{"formula": "AgGa₄Ir₃Sr₂", "sg": "P4̄m2", "case": "neutral interstitial O, supercell of 30 atoms", "xc": "PBEsol", "electronic density of states near the Fermi level (within about 0.4 eV) [states/eV per atom]": 0.439}
{"formula": "Al₅Ga₃N₇P", "sg": "P3m1", "case": "Sn dopant on an Al site (site 1 of 5), sublattice concentration 1/15", "xc": "SevenNet-0 (machine-learned potential)", "substitution energy E_sub [eV]": 3.85}
{"formula": "CoNi₂ (001) surface", "sg": "I4₁/amd", "case": "film 5.2 angstroms in thickness", "xc": "PBEsol", "electronic density of states near the Fermi level (within about 0.2 eV) [states/eV per atom]": 1.668, "largest atomic spin magnetic moment [Bohr magnetons]": 1.924}
{"formula": "Ba₈Ga₂Zn", "sg": "C2/m", "xc": "r2SCAN", "shortest interatomic distance d_min [angstrom]": 3.341}
{"formula": "NbO₈TiW₂ (100) surface", "sg": "Cmmm", "case": "film 10.1 angstroms in thickness", "xc": "r2SCAN", "surface energy [J m⁻²]": 1.28}
{"formula": "Ag₂Pd₉Sn", "sg": "P4/mmm", "case": "neutral Sn-on-Ag antisite, 24-atom cell, μi = μi(pure element)", "xc": "SevenNet-l3i5 (machine-learned potential)", "defect formation enthalpy ΔHf [eV]": -2.17}
{"formula": "IrRh₃ (110) surface", "sg": "Pmmm", "case": "film 8.8 angstroms in thickness", "xc": "SevenNet-0 (machine-learned potential)", "surface energy [J m⁻²]": 1.73}
{"formula": "Ag₂CdSSe₃Si", "sg": "Cm", "case": "Cu dopant on a Cd site, sublattice concentration 1/4", "xc": "r²SCAN+D4", "remark": "doubtful: the moment doesn't fit the electron count, so bands are partly filled on this k-mesh", "total magnetic moment per cell [Bohr magnetons]": 0.659, "largest atomic spin magnetic moment [Bohr magnetons]": 0.199}
{"formula": "Hf₆O", "sg": "R3̄", "xc": "r2SCAN", "electronic density of states near the Fermi level (within about 0.4 eV) [states/eV per atom]": 0.501}
{"formula": "CuGe₂PtSr (100) surface", "sg": "I4̄m2", "case": "film 6.4 angstroms in thickness", "xc": "r²SCAN+SOC", "surface energy [J m⁻²]": 0.98}
{"formula": "AlMgRh₂", "sg": "Fm3̄m", "case": "neutral interstitial C, 32-atom cell, μi = μi(pure element)", "xc": "MS-PBEl", "remark": "doubtful: it includes the strain energy of another functional's geometry", "defect formation enthalpy ΔHf [eV]": 3.25}
{"formula": "stannite-type Cu₂Se₄SiZn", "xc": "r2SCAN", "calculated largest energy gap near the Fermi level [eV]": 0.807, "calculated gap between the highest occupied and lowest unoccupied levels [eV]": 0.807, "lab value": "Cu2Se4SiZn (wurtz-stannite, Pmn21): band gap 2.2 eV (indirect, E parallel to c, extrapolated to 0 K)"}